[hybrid DFT (HSE06)] zeta-Nb₂O₅, fluorine atom occupying an oxygen lattice site, on the 8f site with 2 Nb neighbours at a mean 1.94 Å (remark: this method missed its lab check on levels): emission FWHM at 300 K for hole capture in charge state 0 = 0.67 eV
[a collision-limit estimate on ωB97M-V//PBE0-D3(BJ)] the gas-phase reaction BCl2(NHEt) → BCl2 + NHEt (remark: not checked against measurements): log10 of an upper bound on the high-pressure rate constant in s⁻¹ at 200 °C = -41.7, log10 of an upper bound on the high-pressure rate constant in s⁻¹ at 300 °C = -31.0, log10 of an upper bound on the high-pressure rate constant in s⁻¹ at 400 °C = -23.5
[r2SCAN + Kubo-Greenwood on PBEsol geometries] tetragonal W₅Si₃ (I4/mcm, #140), vacancies created by randomly removing Si atoms, 6.2 per 100 lattice sites, or 17% of the Si sites, atoms at rest, averaged over directions (remark: not checked against measurements; spin-orbit coupling, which is left out, would probably raise it): residual (zero-temperature) resistivity = 105 μΩ cm, residual resistivity per unit defect concentration = 17 μΩ cm per % of sites
[harmonic transition-state theory on RPBE//rev-vdW-DF2] the reaction SiH3OC(CF3)(CHC(CF3)(O))* → SiH2OC(CF3)(CHC(CF3)(O))* + H* on Ir(111) (remark: the path may rise further; it probably has a faster way to split; only an estimate, as no saddle converged): log10 of the reaction probability per incident gas molecule at 300 °C = -9.5
[DFT (r2SCAN)] amorphous InGaZnO₄, In atom (with a share of the trapped electrons; neighbours O at 2.15, 2.21, 2.30 and 2.33 Å; nearest metal Zn at 2.58 Å; 1.74 Å from the defect) at an O vacancy (charge 0; the missing O was bonded to 2 In and 2 Zn; nearest metals In at 1.7 Å, Zn at 1.8 Å, In at 2.4 Å, Ga at 3.0 Å and Zn at 3.5 Å) (remark: such values missed their lab check, which had only other elements; a learned potential made the glass; includes a lasting rearrangement of the glass): ¹¹⁵In C_Q = 189 MHz, asymmetry η_Q of the quadrupole coupling tensor = 0.61
[r2SCAN+rVV10] SiH4 adsorbed on a free monolayer of MoS2, coverage 0.72 per nm², intact: surface deformation energy = 0.00 eV, adsorbate distortion energy = 0.00 eV, interaction energy of the deformed adsorbate and surface = -0.18 eV, ΔE_c,nl on adsorption (nonlocal dispersion term) = -0.13 eV, zero-point energy change upon adsorption (ΔZPE) = 0.03 eV, harmonic wavenumber of the highest-frequency adsorbate mode = 2231 cm-1
[DFT (r2SCAN)] zinc-blende InP, defect pair of an interstitial hydrogen atom and a carbon atom occupying a phosphorus lattice site, charge 0, C3v symmetry, atom: the defect's C, with 1 H and 3 In as neighbours: on-site force constant along the stiffest axis (all other atoms fixed) = 31.7 eV/Å², on-site force constant along the intermediate principal axis (all other atoms fixed) = 13.3 eV/Å², on-site force constant along the softest direction (all other atoms fixed) = 13.3 eV/Å²
[hybrid DFT (HSE06)] wurtzite GaN, defect pair of a vacant gallium site and a boron atom occupying a gallium lattice site, net spin 2 μB at charge -1 and 1 μB at charge -2: charge-state transition level (-1/-2) referenced to the VBM = 1.84 eV, charge-state transition level (-1/-2) under the CBM = 1.37 eV